Simulation summary

Compound, expt., Method, a-axis lattice constant [Å], c-axis lattice parameter [Å], Mass density [g/cm3], Average nearest-neighbor distance [Å], Shortest interatomic distance d_min [Å]
ε-elemental iron, Fe (phase not stated): density 7900 kg/m³ (100 K), DFT-PBEsol, 2.427, 3.840, 9.468, 2.377, 2.377